Computed values

According to transition-state theory on r²SCAN+rVV10 (no better than guessing on published processes), the initial uptake of tetrakis(tert-butoxo)hafnium with no inhibitor on bare Ru(0001) vs. a-HfO2 (6.7 OH/nm²) (precursor at 10 Pa) (remark: this method missed its lab check on sticking probabilities; first steps on ideal surfaces, not a film's selectivity; one patch of a glass that a learned potential made; this approach missed its lab check on selectivity; uptake on Ru(0001) may be too high) has a log10 of the Ru(0001)/HfO2 uptake rate ratio at 150 °C of 0.0, a log10 of the Ru(0001)/HfO2 uptake rate ratio at 250 °C of 0.0 and a log10 of the Ru(0001)/HfO2 uptake rate ratio at 350 °C of 0.0.